DFT results

quartz (silica) in P3221, no. 154, substitutional phosphorus impurity at the silicon site next to a missing silicon atom (P_Si–V_Si), overall spin moment 1 μB when the defect charge is 0, 0 μB when it is -1, metastable arrangement when it is 0 | r2SCAN meta-GGA (remark: one vibration describes it poorly; such barriers missed their lab check, and real ones can be far lower) | electron capture barrier from Marcus theory (initial charge state 0) 1.97 eV
α-alumina in R-3c, no. 167, substitutional silicon impurity at the aluminum site next to a substitutional zinc impurity at the aluminum site (Si_Al–Zn_Al), charge -1, spin 1/2, about C1 symmetry, nucleus: Al with 6 O at 1.84 to 1.97 Å, 3.37 Å from the atom with the most spin | HSE06 hybrid DFT (remark: this charge is never the stable one) | ²⁷Al nuclear quadrupole coupling constant (NQCC) 2.62 MHz | η_EFG 0.45 | net spin within the atom's Voronoi cell 0.005 electrons | Ns↑ − Ns↓ in the atom's PAW sphere 0.002 electrons | p-orbital spin population in the atom's PAW sphere 0.002 electrons | d-orbital spin population in the atom's PAW sphere 0.001 electrons
β-Si3N4(0001) with 6.0 NH2 and 6.0 NH per nm², band of the scissor of NH2 bonded to Hf and Si (mixed with the scissor of NH2 bonded to Hf; scissor of NH2 bonded to Si; 2 modes per cell) at the reacting site after the step N-HfCl(NH2)2* + NH3 → N-Hf(NH2)3* + HCl (earlier: HfCl4 binds at N-H and loses Cl as HCl, then NH3 replaces the grafted group's Cl with NH2, releasing HCl (twice)), 1.5 nm² cell | DFT (PBEsol) (remark: not checked against measurements; the product may have lower forms) | integrated IR absorption intensity per cell, polarised along the surface normal 16 km/mol
HF2⁻-mediated Y–O bond scission in the Y2O3 model cluster Y(OH)2(H2O)-OY(OH)2(H2O) in water, extra explicit waters: 3, etchant: 1 M, path: new group binds to the metal first | ωB97M-V/SMD//B3LYP-D4 (remark: this method missed its lab check; the metal has fewer neighbors than in many solids, so may react far more easily than its film; the metal may hold too few waters; ωB97M-V's barriers on metals are below measured ones; forms with a further bridge, which can be much lower, were left out) | effective activation Gibbs energy at 25 °C (maximum rise above the lowest preceding minimum, reactants included) 40.1 kJ mol⁻¹ | log₁₀(k_TST/s⁻¹) per bond (25 °C, [etchant] = 1 M) 5.8
amorphous oxide with a metal composition of In:Ga:Zn = 1:2:1, O atom (bonded to 2 In and 1 Ga at 1.80 to 2.25 Å), quenched structure 7, no defects | LAK on r2SCAN geometries (remark: such values missed their lab check; a learned potential made the glass) | NQCC C_Q for ¹⁷O 5.71 MHz
H3PO4 attack on a Si(OH)3-OSi(OH)3 cluster representing SiO2 with Si–O bond rupture in aqueous medium, plus 6 explicit H2O, etchant conc. 1 M, proceeding associatively | B3LYP-D4/C-PCM (remark: this method missed its lab check) | Gibbs free energy increase at 25 °C between the two points that define the ωB97M-V barrier 49.4 kJ mol⁻¹
bare Al(111), band of the torsion of CH3 bonded to N (one mode per cell) at the reacting site after the step SiMe3(NMe2) → SiMe3* + NMe2*, 1.1 nm² cell | r2SCAN+rVV10 (remark: the product may have lower forms) | weight of the assigned motion in the band 70 %
A-lanthanum oxide, substitutional strontium impurity at the lanthanum site next to a missing oxygen atom (Sr_La–V_O), charge q = -1, host site O (CN 6, d(O–La) = 2.73 Å) | r2SCAN meta-GGA (remark: leaves out electrons in basins with no nucleus) | average Bader charge of 2 O atoms 2.5 Å from the defect center -1.39 e | average Bader charge of 4 La atoms 3.1 Å from the defect center 1.92 e | Bader atomic charge at a single O site (distance to defect centre: 3.1 Å) -1.38 e | average Bader charge of 2 O atoms 3.2 Å from the defect center -1.45 e | Bader atomic charge at a single O site (distance to defect centre: 3.5 Å) -1.38 e | Bader atomic charge at a single O site (distance to defect centre: 3.7 Å) -1.38 e